DFT results

DFT-r2SCAN run on Ga-doped Si (Fd-3m, 3.12 at.% substitutional Ga, 1.5×10²¹ cm⁻³), neutral dopants arranged periodically, fixed undoped r2SCAN cell, without spin-orbit interaction (remark: not checked against measurements) finished: energy of the VBM above the Fermi level for the undoped host at the same hole concentration, assuming rigid bands = 0.396 eV, DOS at the Fermi level in the rigid-band approximation (undoped host, same hole density) = 6.3e+21 per eV per cm³
HSE06 on r²SCAN geometries run on Al-doped Si (Fd-3m, 3.12 at.% substitutional Al, 1.5×10²¹ cm⁻³), neutral dopants arranged periodically, fixed undoped r2SCAN cell, without spin-orbit interaction (remark: not checked against measurements) finished: E_VBM − E_F of the pure host at equal hole concentration with a homogeneous compensating background charge = 0.397 eV
LAK on r²SCAN geometries run on GaAs (F-43m) with Si replacing 3.7% of the As atoms (8.1×10²⁰ cm⁻³), neutral dopants arranged periodically, fixed undoped r2SCAN cell, without spin-orbit interaction (remark: not checked against measurements) finished: E_VBM − E_F of the pure host at equal hole concentration with a homogeneous compensating background charge = 0.246 eV
TASK on r²SCAN geometries run on 3C-SiC crystal (F-43m) with 1.5×10²¹ boron atoms per cubic centimeter incorporated on 3.12% of its silicon sites, neutral dopants arranged periodically, fixed undoped r2SCAN cell, without spin-orbit interaction (remark: not checked against measurements) finished: energy of the VBM above the Fermi level for the undoped host at the same hole concentration, assuming rigid bands = 0.166 eV, DOS at the Fermi level in the rigid-band approximation (undoped host, same hole density) = 1.3e+22 per eV per cm³
DFT-r2SCAN run on InP (F-43m) with Si replacing 3.12% of the P atoms (6.1×10²⁰ cm⁻³), periodically arranged neutral impurities, cell dimensions from r2SCAN+rVV10 for the undoped crystal, no spin-orbit interaction (remark: not checked against measurements) finished: energy of the VBM above the Fermi level for the undoped host at the same hole concentration, assuming rigid bands = 0.175 eV, DOS at the Fermi level in the rigid-band approximation (undoped host, same hole density) = 5.3e+21 per eV per cm³
DFT-r2SCAN run on InAs (F-43m) with C replacing 3.12% of the As atoms (5.6×10²⁰ cm⁻³), periodically arranged neutral impurities, cell dimensions from r2SCAN+rVV10 for the undoped crystal, no spin-orbit interaction (remark: not checked against measurements) finished: energy of the VBM above the Fermi level for the undoped host at the same hole concentration, assuming rigid bands = 0.182 eV, DOS at the Fermi level in the rigid-band approximation (undoped host, same hole density) = 4.7e+21 per eV per cm³
DFT-r2SCAN run on Si-doped InAs (F-43m, 6.25% of As sites substituted, 1.1×10²¹ cm⁻³), periodically arranged neutral impurities, cell dimensions from r2SCAN+rVV10 for the undoped crystal, no spin-orbit interaction (remark: not checked against measurements) finished: depth of the Fermi level below the VBM = 0.257 eV, depth of E_F below the CB edge = 0.421 eV
DFT-r2SCAN run on Ga-doped Si (Fd-3m, 9.2×10²⁰ cm⁻³, 1.85 at.% substitutional Ga), neutral dopants arranged periodically, fixed undoped r2SCAN cell, without spin-orbit interaction (remark: not checked against measurements) finished: energy of the VBM above the Fermi level for the undoped host at the same hole concentration, assuming rigid bands = 0.286 eV, DOS at the Fermi level in the rigid-band approximation (undoped host, same hole density) = 5.1e+21 per eV per cm³
TASK on r²SCAN geometries run on 4H-SiC (P63mc) with Ga on 1.56% of the Si sites (7.6×10²⁰ cm⁻³), periodic array of neutral dopants, site beside 4 C (hexagonal), at the undoped r2SCAN lattice, site symmetry 3m, no spin-orbit coupling (remark: not checked against measurements; another form is close in energy, and other methods may prefer it) finished: energy of the VBM above the Fermi level for the undoped host at the same hole concentration, assuming rigid bands = 0.138 eV, DOS at the Fermi level in the rigid-band approximation (undoped host, same hole density) = 8.1e+21 per eV per cm³
DFT-r2SCAN run on Si3Ge (P-4m2) with B on 0.694% of the Si sites (2.5×10²⁰ cm⁻³), ordered alloy, periodic array of neutral dopants, site beside 4 Si, at the undoped r2SCAN lattice, site symmetry -42m, no spin-orbit coupling (remark: not checked against measurements; another form is close in energy, and other methods may prefer it) finished: depth of the Fermi level below the VBM = 0.149 eV, depth of E_F below the CB edge = 0.680 eV
LAK on r²SCAN geometries run on InP (F-43m) with Be replacing 3.12% of the In atoms (6.1×10²⁰ cm⁻³), periodically arranged neutral impurities, cell dimensions from r2SCAN+rVV10 for the undoped crystal, no spin-orbit interaction (remark: not checked against measurements) finished: energy of the VBM above the Fermi level for the undoped host at the same hole concentration, assuming rigid bands = 0.166 eV, DOS at the Fermi level in the rigid-band approximation (undoped host, same hole density) = 5.7e+21 per eV per cm³
DFT-r2SCAN run on GaAs (F-43m) with Ge replacing 1.56% of the As atoms (3.4×10²⁰ cm⁻³), neutral dopants arranged periodically, fixed undoped r2SCAN cell, without spin-orbit interaction (remark: not checked against measurements) finished: depth of the Fermi level below the VBM = 0.138 eV, depth of E_F below the CB edge = 1.023 eV
HSE06 on r²SCAN geometries run on 3C-SiC crystal (F-43m) with 3.0×10²¹ boron atoms per cubic centimeter incorporated on 6.25% of its carbon sites, neutral dopants arranged periodically, fixed undoped r2SCAN cell, without spin-orbit interaction (remark: not checked against measurements) finished: E_VBM − E_F of the pure host at equal hole concentration with a homogeneous compensating background charge = 0.294 eV
DFT-r2SCAN run on Si3Ge in the P-4m2 structure with 12.5% In occupancy of the Ge sublattice (1.5×10²¹ cm⁻³), ordered alloy phase, periodic dopants in the neutral charge state, undoped r2SCAN lattice vectors, spin-orbit effects omitted (remark: not checked against measurements) finished: energy of the VBM above the Fermi level for the undoped host at the same hole concentration, assuming rigid bands = 0.430 eV, DOS at the Fermi level in the rigid-band approximation (undoped host, same hole density) = 5.9e+21 per eV per cm³
DFT-r2SCAN run on Tl-doped Si (Fd-3m, 7.7×10²⁰ cm⁻³, 1.56 at.% substitutional Tl), neutral dopants arranged periodically, fixed undoped r2SCAN cell, without spin-orbit interaction (remark: not checked against measurements) finished: depth of the Fermi level below the VBM = 0.229 eV, depth of E_F below the CB edge = 0.821 eV
DFT-r2SCAN run on GaN (P63mc) with Zn on 2.08% of the Ga sites (9.2×10²⁰ cm⁻³), periodic array of neutral dopants, at the undoped r2SCAN lattice, no spin-orbit coupling (remark: not checked against measurements) finished: depth of the Fermi level below the VBM = 0.106 eV, depth of E_F below the CB edge = 2.377 eV
r²SCAN on r²SCAN+rVV10 geometries run on 2H-stacked MoSe2 (P63/mmc) in which niobium substitutes for 2% of the molybdenum atoms (impurity density 3.2×10²⁰ cm⁻³), bulk layered host at its undoped r2SCAN+rVV10 lattice constants, regularly spaced neutral dopants, without spin-orbit effects (remark: not checked against measurements) finished: depth of the Fermi level below the VBM = 0.161 eV, depth of E_F below the CB edge = 1.139 eV
LAK on r²SCAN geometries run on GaN (space group P63mc) doped with 1.2×10²¹ cm⁻³ Mg (2.78% of the Ga sublattice), neutral dopants arranged periodically, fixed undoped r2SCAN cell, without spin-orbit interaction (remark: not checked against measurements) finished: energy of the VBM above the Fermi level for the undoped host at the same hole concentration, assuming rigid bands = 0.159 eV, DOS at the Fermi level in the rigid-band approximation (undoped host, same hole density) = 1.2e+22 per eV per cm³
LAK on r²SCAN+rVV10 geometries run on 2H-stacked WS2 (P63/mmc) in which arsenic substitutes for 1.56% of the sulfur atoms (impurity density 5.7×10²⁰ cm⁻³), bulk layered host at its undoped r2SCAN+rVV10 lattice constants, regularly spaced neutral dopants, without spin-orbit effects (remark: not checked against measurements) finished: E_VBM − E_F of the pure host at equal hole concentration with a homogeneous compensating background charge = 0.368 eV
LAK on r²SCAN geometries run on InAs (F-43m) with Zn on 6.25% of the In sites (1.1×10²¹ cm⁻³), periodic array of neutral dopants, at the undoped r2SCAN+rVV10 lattice, no spin-orbit coupling (remark: not checked against measurements) finished: E_VBM − E_F of the pure host at equal hole concentration with a homogeneous compensating background charge = 0.271 eV
HSE06 on r²SCAN geometries run on Ga-doped Ge (Fd-3m, 8.1×10²⁰ cm⁻³, 1.85 at.% substitutional Ga), neutral dopants arranged periodically, fixed undoped r2SCAN cell, without spin-orbit interaction, E_c evaluated at L (remark: not checked against measurements) finished: energy of the VBM above the Fermi level for the undoped host at the same hole concentration, assuming rigid bands = 0.358 eV, DOS at the Fermi level in the rigid-band approximation (undoped host, same hole density) = 3.7e+21 per eV per cm³
HSE06 on r²SCAN geometries run on 4H-SiC (P63mc) with B on 6.25% of the Si sites (3.0×10²¹ cm⁻³), periodic array of neutral dopants, site beside 4 C (hexagonal), at the undoped r2SCAN lattice, site symmetry 3m, no spin-orbit coupling (remark: not checked against measurements; another form is close in energy, and other methods may prefer it) finished: energy of the VBM above the Fermi level for the undoped host at the same hole concentration, assuming rigid bands = 0.347 eV, DOS at the Fermi level in the rigid-band approximation (undoped host, same hole density) = 1.4e+22 per eV per cm³
DFT-r2SCAN run on Si3Ge (P-4m2) with Al on 1.56% of the Ge sites (1.9×10²⁰ cm⁻³), ordered alloy, periodic array of neutral dopants, at the undoped r2SCAN lattice, no spin-orbit coupling (remark: not checked against measurements) finished: depth of the Fermi level below the VBM = 0.116 eV, depth of E_F below the CB edge = 0.647 eV
LAK on r²SCAN geometries run on Ge-doped GaAs (F-43m, 6.25% of As sites substituted, 1.4×10²¹ cm⁻³), neutral dopants arranged periodically, fixed undoped r2SCAN cell, without spin-orbit interaction (remark: not checked against measurements) finished: depth of the Fermi level below the VBM = 0.305 eV, depth of E_F below the CB edge = 1.630 eV
HSE06 on r²SCAN geometries run on Ga-doped Ge (Fd-3m, 6.8×10²⁰ cm⁻³, 1.56 at.% substitutional Ga), neutral dopants arranged periodically, fixed undoped r2SCAN cell, without spin-orbit interaction, E_c evaluated at L (remark: not checked against measurements) finished: energy of the VBM above the Fermi level for the undoped host at the same hole concentration, assuming rigid bands = 0.322 eV, DOS at the Fermi level in the rigid-band approximation (undoped host, same hole density) = 3.4e+21 per eV per cm³
LAK on r²SCAN geometries run on SiGe (F-43m) with Ga replacing 1.56% of the Ge atoms (3.7×10²⁰ cm⁻³), ordered alloy phase, periodic dopants in the neutral charge state, undoped r2SCAN lattice vectors, spin-orbit effects omitted (remark: not checked against measurements) finished: depth of the Fermi level below the VBM = 0.184 eV, depth of E_F below the CB edge = 1.256 eV
TASK on r²SCAN geometries run on boron-doped Si3Ge (P-4m2) containing 3.8×10²⁰ cm⁻³ of substitutional B_Ge (3.12% of that sublattice), ordered alloy phase, periodic dopants in the neutral charge state, undoped r2SCAN lattice vectors, spin-orbit effects omitted (remark: not checked against measurements) finished: energy of the VBM above the Fermi level for the undoped host at the same hole concentration, assuming rigid bands = 0.209 eV, DOS at the Fermi level in the rigid-band approximation (undoped host, same hole density) = 3e+21 per eV per cm³
DFT-r2SCAN run on Si-doped GaAs (F-43m, 6.25% of As sites substituted, 1.4×10²¹ cm⁻³), neutral dopants arranged periodically, fixed undoped r2SCAN cell, without spin-orbit interaction (remark: not checked against measurements) finished: depth of the Fermi level below the VBM = 0.324 eV, depth of E_F below the CB edge = 1.270 eV
HSE06 on r²SCAN geometries run on aluminum-doped Si3Ge (P-4m2) containing 3.8×10²⁰ cm⁻³ of substitutional Al_Ge (3.12% of that sublattice), ordered alloy phase, periodic dopants in the neutral charge state, undoped r2SCAN lattice vectors, spin-orbit effects omitted (remark: not checked against measurements) finished: E_VBM − E_F of the pure host at equal hole concentration with a homogeneous compensating background charge = 0.186 eV
LAK on r²SCAN geometries run on InP (F-43m) with C replacing 3.7% of the P atoms (7.3×10²⁰ cm⁻³), periodically arranged neutral impurities, cell dimensions from r2SCAN+rVV10 for the undoped crystal, no spin-orbit interaction (remark: not checked against measurements) finished: E_VBM − E_F of the pure host at equal hole concentration with a homogeneous compensating background charge = 0.184 eV
TASK on r²SCAN+rVV10 geometries run on 2H-stacked WS2 (P63/mmc) in which phosphorus substitutes for 1.56% of the sulfur atoms (impurity density 5.7×10²⁰ cm⁻³), bulk layered host at its undoped r2SCAN+rVV10 lattice constants, regularly spaced neutral dopants, without spin-orbit effects (remark: not checked against measurements) finished: energy of the VBM above the Fermi level for the undoped host at the same hole concentration, assuming rigid bands = 0.371 eV, DOS at the Fermi level in the rigid-band approximation (undoped host, same hole density) = 2.5e+21 per eV per cm³
TASK on r²SCAN geometries run on Si3Ge (P-4m2) with B on 4.17% of the Si sites (1.5×10²¹ cm⁻³), ordered alloy, periodic array of neutral dopants, site beside 4 Si, at the undoped r2SCAN lattice, site symmetry -42m, no spin-orbit coupling (remark: not checked against measurements; another form is close in energy, and other methods may prefer it) finished: energy of the VBM above the Fermi level for the undoped host at the same hole concentration, assuming rigid bands = 0.479 eV, DOS at the Fermi level in the rigid-band approximation (undoped host, same hole density) = 5.3e+21 per eV per cm³